Crystal	Case	Theory	Remark	Result
polar o-phase of ZrO$_{2}$ (Pca2_1) with Sn substituting 3.12% of the cations and 1.56% of the O sites left vacant without charge compensation	zero stress, single Zr$_{31}$SnO$_{63}$ SQS, homogeneous polarization switching via Pbcm, O ions crossing the cation planes	r2SCAN meta-GGA	not checked against measurements	energy barrier for polarization reversal 134.0 meV per formula unit; ΔE(reversed − initial), same dopant site occupancy 0.0 meV per formula unit; spontaneous polarization P$_{s}$ (half the switched charge along c) 67.7 μC/cm2
Hf$_{0.5}$Zr$_{0.5}$O$_{2}$ (polar orthorhombic, No. 29) doped with Ta on 6.25% of cation sites and N on 3.12% of anion sites	all stresses relaxed to zero, one SQS model Hf$_{15}$Zr$_{15}$Ta$_{2}$O$_{62}$N$_{2}$, homogeneous (not domain-wall) switching with polar and spacer layers swapped	r2SCAN+rVV10	not checked against measurements; another path to the same state is lower	energy barrier for polarization reversal 92.2 meV per formula unit
Nd-doped polar orthorhombic HfO$_{2}$ (Pca2₁) with Nd on 6.25% of cation sites and charge-compensating vacancies on 1.56% of O sites	no applied stress, one quasirandom Hf$_{30}$Nd$_{2}$O$_{63}$ supercell, lowest-energy route found for polarity inversion of 32 f.u., path unconstrained	DFT-LDA	not checked against measurements	energy barrier for polarization reversal 45.3 meV per formula unit
polar orthorhombic (Pca21) HfO2 with La on 12.5% of the cation sites, Ti on 6.25% of the cation sites and compensating vacancies on 3.12% of the O sites	stress-free, one quasi-random Hf26La4Ti2O62 cell, uniform polarization reversal with the polar and spacer layers swapping roles	r2SCAN+rVV10	not checked against measurements; the polar phase is strongly distorted; probably an upper bound; the band's highest image may be no saddle	energy barrier for polarization reversal 30.3 meV per formula unit
lanthanum-doped wurtzite Al$_{0.75}$Sc$_{0.25}$N (16.7% of cation sites)	uniform switching path through layered-hexagonal, (0001) film, ε$_{biax}$ = +2%, one quasirandom Al$_{28}$Sc$_{12}$La$_{8}$N$_{48}$ cell	HSE06 on r2SCAN+rVV10 geometries	not checked against measurements	energy barrier for polarization reversal 221.1 meV per formula unit
Ca-doped polar orthorhombic Hf$_{0.5}$Zr$_{0.5}$O$_{2}$ (Pca2₁) with Ca on 3.12% of cation sites and charge-compensating vacancies on 1.56% of O sites	-3% biaxially strained (111) film, disorder represented by a single Zr$_{16}$Hf$_{15}$CaO$_{63}$ SQS, concerted polarization flip via Pbcm as the oxygens pass between cations from one side of their plane to the other	DFT-LDA	not checked against measurements	energy barrier for polarization reversal 121.8 meV per formula unit; ΔE(reversed − initial), same dopant site occupancy 2.1 meV per formula unit; spontaneous polarization P$_{s}$ (half the switched charge along c) 64.9 μC/cm2
erbium-doped wurtzite GaN (41.7% of cation sites)	no applied stress, one quasirandom Ga$_{28}$Er$_{20}$N$_{48}$ supercell, lowest-energy route found for polarity inversion of 48 f.u., path unconstrained	DFT (PBEsol)	not checked against measurements	energy barrier for polarization reversal 51.0 meV per formula unit
ZrO$_{2}$ (polar orthorhombic, No. 29) doped with Sc on 12.5% of cation sites and F on 6.25% of anion sites	zero stress, single Zr$_{28}$Sc$_{4}$O$_{60}$F$_{4}$ SQS, homogeneous polarization switching via Pbcm, O ions crossing the cation planes	HSE06 on r2SCAN+rVV10 geometries	not checked against measurements	energy barrier for polarization reversal 141.4 meV per formula unit
wurtzite GaN with Ca on 6.25% of the cation sites and compensating vacancies on 2.08% of the N sites	stress-free, one quasi-random Ga45Ca3N47 cell, lowest unconstrained path found for polarization reversal in 48 formula units	DFT (PBEsol)	not checked against measurements	energy barrier for polarization reversal 96.9 meV per formula unit
lanthanum-doped wurtzite Al$_{0.75}$Sc$_{0.25}$N (8.33% of cation sites)	uniform switching path through layered-hexagonal, (0001) film, ε$_{biax}$ = -3%, one quasirandom Al$_{32}$Sc$_{12}$La$_{4}$N$_{48}$ cell	HSE06 on r2SCAN+rVV10 geometries	not checked against measurements	energy barrier for polarization reversal 463.1 meV per formula unit
w-AlN:Sc with Sc at 33.3% of cation sites, filling adjacent (0001) cation layers successively	stress: 0, cell: Al$_{32}$Sc$_{16}$N$_{48}$, polarization switching: homogeneous, path: via layered hexagonal	r2SCAN meta-GGA	not checked against measurements	energy barrier for polarization reversal 104.4 meV per formula unit; ΔE(reversed − initial), same dopant site occupancy -6.5 meV per formula unit
Ca/Ti co-substituted wurtzite AlN with cation-site fractions of 12.5% Ca and 12.5% Ti	stress-free, one Al$_{36}$Ca$_{6}$Ti$_{6}$N$_{48}$ SQS, homogeneous ferroelectric reversal along the path through the layered-hexagonal nonpolar reference	HSE06 on r2SCAN+rVV10 geometries	not checked against measurements	energy barrier for polarization reversal 168.5 meV per formula unit
In,Nb-codoped polar orthorhombic HfO$_{2}$ (Pca2₁) with 6.25% In and 6.25% Nb on the cation sites	all stresses relaxed to zero, one SQS model Hf$_{28}$In$_{2}$Nb$_{2}$O$_{64}$, homogeneous (not domain-wall) switching with polar and spacer layers swapped	DFT (PBEsol)	not checked against measurements	energy barrier for polarization reversal 75.3 meV per formula unit; ΔE(reversed − initial), same dopant site occupancy 1.2 meV per formula unit; spontaneous polarization P$_{s}$ (half the switched charge along c) 54.4 μC/cm2
orthorhombic Pca2_1 ZrO$_{2}$ with La and Ga on 3.12% and 3.12% of the cation sites and compensating V_O on 1.56% of the O sites	stress-free, single Zr$_{30}$LaGaO$_{63}$ special quasirandom structure, collective polarization reversal through the nonpolar tetragonal intermediate	r2SCAN meta-GGA	not checked against measurements	energy barrier for polarization reversal 22.5 meV per formula unit; ΔE(reversed − initial), same dopant site occupancy 16.6 meV per formula unit; spontaneous polarization P$_{s}$ (half the switched charge along c) 45.3 μC/cm2
chromium-doped wurtzite AlN (8.33% of cation sites)	stress-free, one Al$_{44}$Cr$_{4}$N$_{48}$ SQS, homogeneous ferroelectric reversal along the path through the layered-hexagonal nonpolar reference	r2SCAN+rVV10	not checked against measurements; an electronic state is unsure	energy barrier for polarization reversal 160.7 meV per formula unit; ΔE(reversed − initial), same dopant site occupancy -0.1 meV per formula unit; spontaneous polarization P$_{s}$ (half the switched charge along c) 130.3 μC/cm2
polar Pca2₁ phase of ZrO$_{2}$ with 6.25 cat.% Ti	(001) film under +3% biaxial strain, one quasirandom Zr$_{30}$Ti$_{2}$O$_{64}$ supercell, lowest of the unconstrained polarization-reversal paths found, 32 f.u. reversed	r2SCAN+rVV10	not checked against measurements; the path passes a structure below both polar states; its saddle is one of uniform reversal	energy barrier for polarization reversal 0.1 meV per formula unit